1. AlSb (F-43m), recoiling Sb atom, bonded to 4 Al, 144-atom cell at 0 K, kicked about 3° off [-1-1-1], 3° from pointing at a bonded neighbour, on a line that passes 0.1 Å from the Al atom 2.7 Å ahead, one trajectory after a recoil of 10.9 eV: r2SCAN molecular dynamics instantaneous KE of the primary recoil (t = 7.93 fs) 10.26 eV, instantaneous KE of the primary recoil (t = 10.72 fs) 9.65 eV, instantaneous KE of the primary recoil (t = 16.61 fs) 7.69 eV, instantaneous KE of the primary recoil (t = 23.36 fs) 5.12 eV, instantaneous KE of the primary recoil (t = 34.66 fs) 2.59 eV, instantaneous KE of the primary recoil (t = 50.39 fs) 1.30 eV
2. initially bare Si(111)-(2×2) adatom–rest-atom surface after adsorption of 2.0 HF per nm², 1.53 nm² surface cell: HSE06//r2SCAN+rVV10 (remark: a rebuilt layer, which a real surface needn't reach; r2SCAN+rVV10 missed its lab check on level shifts) E$_{vac}$(modified) − E$_{vac}$(unmodified), each relative to the potential deep in the slab 0.34 eV
3. a-Ga-Zn-O (cation ratio Ga:Zn = 2:1), O atom (bonded to 2 Ga and 1 Zn; 3.73 Å from the defect) at an O vacancy holding one H (charge +1; as H on metal; the missing O was bonded to 2 Ga and 1 Zn; nearest metals Ga at 2.1 Å, Zn at 2.4 Å, Ga at 2.5 Å, Ga at 2.6 Å and Zn at 3.2 Å): r2SCAN (remark: not checked against measurements; a learned potential made the glass; without the cell's charged background, about 0.2 eV higher per unit of positive charge; with the core hole its sign may differ) initial-state ΔBE(O 1s) vs. the O mean in the defect-free film -0.52 eV, initial-state O 1s core-level shift (CLS) from the same atom's binding energy in the pristine structure 0.10 eV
4. BAs (F-43m) with Si on 3.12% of the As sites (1.1×10²¹ cm⁻³), periodic array of neutral dopants, at the undoped r2SCAN lattice: r2SCAN (remark: the same calculation in HSE06 missed its lab check) relative SOC shift of the hole optical mass in the pristine crystal under equivalent rigid-band hole doping 10 %
5. the reaction chd* → cyclo[CH2CHCHCHCHCH]* + H* on Ir(111) precovered with 6.8 Cl per nm², 1.03 nm² cell, chd: 1,3-cyclohexadiene: harmonic transition-state theory on r2SCAN+rVV10//rev-vdW-DF2 (remark: the same calculation in rev-vdW-DF2 missed its lab check on clean surfaces' barriers; the barrier may be too high, as the path starts above the reactants' lowest state; the layer rearranges into a higher form than its reference, and a lower one may exist; may be too fast, as any rise to the separated fragments isn't counted) 200 °C forward rate constant, log10(k/s⁻¹) 8.1, 300 °C forward rate constant, log10(k/s⁻¹) 9.0, 400 °C forward rate constant, log10(k/s⁻¹) 9.6
6. γ-InSe (R3m) with 3.12 % of the In atoms substituted by Zn, i.e. 5.3×10²⁰ Zn per cm³, 3D bulk layered phase, charge-neutral ordered dopants, site bonded to 3 Se and 1 In, lower half of its layer along z, undoped r2SCAN+rVV10 cell, 3m dopant site, no spin-orbit: TASK on r2SCAN+rVV10 geometries (remark: not checked against measurements; another form is close in energy, and other methods may prefer it) energy shift of the top of the valence band on doping, with the cores of the host atoms lined up 0.101 eV, spectral weight P$_{Km}$(k) of the valence band edge state 93 %, proportion of the VBM wavefunction residing on Zn 2.1 %, shift of the conduction band minimum on doping, referenced to the host atomic cores 0.055 eV, spectral weight P$_{Km}$(k) of the conduction band edge state 98 %, percentage contribution of zinc to the conduction band minimum (CBM) 0.5 %
7. A-type La$_{2}$O$_{3}$, C atom occupying an O lattice site, net magnetization 1 μB (q = +5), 0 μB (q = +4), metastable geometry for q = +4: HSE06 (remark: one charge is never the lowest (negative U); an unsure charge correction; the host also self-traps holes; such energies were too low in their lab check) classical (Franck-Condon) emission energy for radiative hole capture at charge +4 0.82 eV, vertical photoionisation energy for hole release from charge state +5 3.95 eV
8. one adsorbed Ti atom on the bare (110) surface of InP: PBEsol (remark: the same calculation in r2SCAN+rVV10 missed its lab check on barriers; the adatom is only metastable, as it can enter the surface; the adatom is metastable, as it's lower once it enters or rearranges the surface; it lies within the top layers, so is no ordinary adatom; assumes that the spin changes freely along the path) minimum activation energy for surface diffusion by hopping 1.197 eV, second-lowest directional hopping barrier for surface diffusion 2.340 eV
9. amorphous indium gallium zinc oxide with an atomic ratio of In:Ga:Zn = 3:1:1, O atom (bonded to 2 In, 1 Ga and 1 Zn; 2.71 Å from the defect) at an O vacancy holding one H (charge -1; as H on metal; the missing O was bonded to 2 In and 1 Ga; nearest metals In at 2.0 Å, Ga at 2.2 Å, In at 2.3 Å, In at 3.4 Å and Ga at 3.6 Å): r2SCAN (remark: such values missed their lab check; a learned potential made the glass; metals trap two of the electrons, and in HSE06 such forms are almost never as stable as charge +1) C_Q(¹⁷O) 4.35 MHz, asymmetry parameter of the nuclear quadrupole interaction 0.32
10. SiCl3OC(CH3)(CHC(CH3)(O)) adsorbed on Sc/Si-terminated ScSi(010) (axes c < a < b): RPBE//rev-vdW-DF2 (remark: the same calculation in rev-vdW-DF2 missed its lab check on binding energies; a lower, chelated state may have been missed) free energy of adsorption with harmonic vibrational contributions at 200 °C and 10 Pa -0.11 eV, free energy of adsorption with harmonic vibrational contributions at 300 °C and 10 Pa 0.19 eV, free energy of adsorption with harmonic vibrational contributions at 400 °C and 10 Pa 0.49 eV
11. GaAs (F$\bar{4}$3m), beryllium on the gallium sublattice at the Ga-core Lomer dislocation, Burgers vector 1/2⟨110⟩, line along ⟨110⟩, glide plane (001), core structure: 5/7 ring, one defect per 16.0 Å of line: r2SCAN (remark: not checked against measurements; includes the potential of a charged line, which depends on the cell; the crystal between the cell's cores is strongly sheared) ε(+1/-1) − E$_{VBM}$,bulk at the core 0.30 eV
12. a-In-Zn-O (cation ratio In:Zn = 5:1), O atom (bonded to 3 In at 2.04 to 2.14 Å), defect-free quenched configuration #5: HSE06 on r2SCAN geometries (remark: such values missed their lab check; a learned potential made the glass) C_Q(¹⁷O) 4.80 MHz
13. amorphous indium gallium zinc oxide with an atomic ratio of In:Ga:Zn = 1:1:2, In atom (bonded to 5 O; to 6 O without the defect; 2.27 Å from the defect) at an O vacancy (charge +2; the missing O was bonded to 2 In, 1 Ga and 1 Zn; nearest metals In at 2.3 Å, Zn at 2.5 Å, Ga at 2.8 Å, In at 2.8 Å and Ga at 3.0 Å): HSE06 on r2SCAN geometries (remark: such values missed their lab check, which had only other elements; a learned potential made the glass) quadrupole coupling constant C_Q of ¹¹⁵In 229 MHz
14. AlN with dual cation substitution by Zn (16.7%) and Ti (16.7%) in the layered-hexagonal (h-BN-type) phase, layers held planar, Al$_{32}$Zn$_{8}$Ti$_{8}$N$_{48}$ SQS supercell, one configuration, coherent with wurtzite (0001) at 0% biaxial strain: r2SCAN+rVV10 average QTAIM atomic charge of Al 2.52 e, average QTAIM atomic charge of Zn 1.14 e, average QTAIM atomic charge of Ti 2.04 e, average QTAIM atomic charge of N -2.21 e
15. Al(CH$_{3}$)$_{2}$Cl on Al$_{3}$Ti(110) with Al termination and an Cl precoverage of 10.0 per nm², surface cell area 1.4 nm²: rev-vdW-DF2 (remark: this method missed its lab check on clean surfaces; the surface itself rearranges; the layer rearranges into a lower form than its reference; an adsorbed state may be short-lived; may include a further rebuilding of the surface) adsorbate binding energy (negative = attractive) 2.38 eV
16. the reaction Zr(CH3O)(MeCp)(CH3)* → Zr(CH3O)(CH3)* + (MeCp)* on Si-terminated ZrSi2(021) (axes c < a < b): harmonic transition-state theory on r2SCAN+rVV10//rev-vdW-DF2 (remark: the same calculation in rev-vdW-DF2 missed its lab check on barriers) 200 °C forward rate constant, log10(k/s⁻¹) -6.8, 300 °C forward rate constant, log10(k/s⁻¹) -2.8, 400 °C forward rate constant, log10(k/s⁻¹) 0.0, log10 of the site-normalized backward rate constant in s⁻¹ at unit coverages, 300 °C 2.5